Computed values

crystal, symmetry, case, theory, remark, result
GaAs, No. 216, "interstitial nickel (Ni(i)) diffusion, zinc-blende, q = +1, unpaired electrons: 1", r2SCAN meta-GGA, -, migration barrier (in all three dimensions) 0.23 eV
Ga2O3, -, "interstitial aluminum (Al(i)) diffusion, β-phase, q = +3", RPA+ on r2SCAN's orbitals, this method missed its lab check, migration barrier (along [0 0 1]) 0.74 eV
Y2O3, No. 206, "diffusion of oxygen-site sulfur via oxygen vacancies, bixbyite, q = 0", HSE06 hybrid DFT, At the highest saddle the closed shell isn't the lowest electronic state, migration barrier (in all three dimensions) 2.52 eV; top of the highest hop in which the guest moves 2.25 eV
SiC, No. 216, "interstitial sulfur (S(i)) diffusion, 3C, q = +2", r2SCAN meta-GGA, -, migration barrier (in all three dimensions) 2.47 eV
Si, -, "Co migration by the interstitial mechanism, diamond-cubic, charge +1, unpaired electrons: 2", r2SCAN meta-GGA, -, migration barrier (in all three dimensions) 0.63 eV
AlAs, No. 216, "diffusion of arsenic-site phosphorus via arsenic vacancies, zinc-blende, q = +1", HSE06 hybrid DFT, "The lowest form's or the saddle's largest moves, in the smaller cell and then in HSE06, add up to over 0.8 Å, so HSE06's value is less sure", migration barrier (in all three dimensions) 2.60 eV; top of the highest hop in which the guest moves 2.60 eV
In2O3, -, "interstitial lithium (Li(i)) diffusion, bixbyite, q = +1", HSE06 hybrid DFT, this method missed its lab check, migration barrier (in all three dimensions) 0.48 eV
BN, -, "interstitial chromium (Cr(i)) diffusion, zinc-blende, q = 0", RPA+ on HSE06's orbitals, "At the highest saddle the closed shell isn't the lowest electronic state; In earlier runs, with structures that HSE06 relaxed itself, its barrier was 4.14 eV, so r2SCAN's may not suit this or the later methods; this method missed its lab check", migration barrier (in all three dimensions) 4.29 eV
ZnSe, F-43m, "Ga migration by the interstitial mechanism, zinc-blende, charge +3", r2SCAN meta-GGA, -, migration barrier (in all three dimensions) 1.90 eV
HfSiO4, -, "interstitial chlorine (Cl(i)) diffusion, zircon-type, q = -1", CCSD(T) embedded in RPA+, "In r2SCAN a form with the displaced host atom further from the guest, or the host further rearranged, lies up to 0.6 eV below the lowest compact form; this method missed its lab check", migration barrier (along [0 0 1]) 0.07 eV
Y3Al5O12, -, "interstitial lithium (Li(i)) diffusion, garnet, q = +1", HSE06 hybrid DFT, this method missed its lab check, migration barrier (in all three dimensions) 0.26 eV
Cu2(PO4)F, C2/c, "Cu migration by the vacancy mechanism, charge: 2, path: the easiest", r2SCAN on a learned potential's paths, -, migration barrier 0.95 eV